{"formula": "(11-20)-oriented wurtzite MgSe surface", "case": "film 10.6 angstroms in thickness", "xc": "r2SCAN", "valence band maximum below the vacuum level [eV]": 6.52}
{"formula": "(010)-oriented fergusonite NbYO4 surface", "case": "film 10.9 angstroms in thickness", "xc": "r2SCAN", "valence band maximum below the vacuum level [eV]": 7.40}
{"formula": "alpha-quartz SiO2", "sg": "P3221", "case": "(10-10) surface, 11.4 Å film", "xc": "r2SCAN", "valence band maximum below the vacuum level [eV]": 7.69, "measured": "SiO2 (amorphous): ionisation energy 9.4 eV"}
{"formula": "(100)-oriented orthorhombic K2S3 surface", "sg": "#36", "case": "film 7.3 angstroms in thickness", "xc": "PBE", "valence band maximum below the vacuum level [eV]": 4.61}
{"formula": "(11-20)-oriented rhombohedral Sr2OS surface", "sg": "#166", "case": "film 7.8 angstroms in thickness", "xc": "PBE0@PBE", "valence band maximum below the vacuum level [eV]": 5.31}
{"formula": "(10-10)-oriented wurtzite InSb surface", "case": "film 11.9 angstroms in thickness", "xc": "PBEsol", "valence band maximum below the vacuum level [eV]": 4.55, "measured": "InSb (F-43m): ionisation energy 4.8 eV (sum of gap and electron affinity)"}
{"formula": "GeSb2Se2Te2", "sg": "R3m", "case": "sheet, 1 layer", "xc": "PBE", "remark": "doubtful", "valence band maximum below the vacuum level [eV]": 4.40}
{"formula": "α-SnO", "sg": "P4/nmm", "case": "sheet, 1 layer", "xc": "PBE+D3(BJ)", "valence band maximum below the vacuum level [eV]": 5.40, "measured": "SnO (P4/nmm): ionisation energy 4.65 eV (film, p-type, measured in air, photoelectron spectroscopy in air)"}
{"formula": "Ba2YNbO6", "sg": "Fm-3m", "case": "(110) surface, 8.9 Å film", "xc": "PBEsol", "valence band maximum below the vacuum level [eV]": 5.35}
{"formula": "Si2CGe", "sg": "R3m", "case": "(11-20) surface, 3.4 Å film", "xc": "PBE+D3(BJ)", "valence band maximum below the vacuum level [eV]": 4.86}
{"formula": "(11-20)-oriented rhombohedral Pb2TeS surface", "sg": "#166", "case": "film 4.4 angstroms in thickness", "xc": "r2SCAN", "valence band maximum below the vacuum level [eV]": 4.95}
{"formula": "1T-HfS2", "sg": "#164", "case": "isolated sheet, layer count 1", "xc": "optB88-vdW", "valence band maximum below the vacuum level [eV]": 6.74}
{"formula": "GeS", "case": "Ge-site Pb in a sheet, substitution level 1/16", "xc": "PBEsol", "remark": "doubtful", "valence band maximum below the vacuum level [eV]": 5.11}
{"formula": "NaAuSe", "sg": "P63/mmc", "case": "(11-20) surface, 4.4 Å film", "xc": "r2SCAN+D3(BJ)", "valence band maximum below the vacuum level [eV]": 3.99}
{"formula": "(010)-oriented orthorhombic GaIn2Sb3 surface", "sg": "#44", "case": "film 6.9 angstroms in thickness", "xc": "PW91", "valence band maximum below the vacuum level [eV]": 4.40}
{"formula": "trigonal ZrSSe", "sg": "#156", "case": "isolated sheet, 3-layer stack", "xc": "PBE+D3(BJ)", "remark": "doubtful", "valence band maximum below the vacuum level [eV]": 5.71}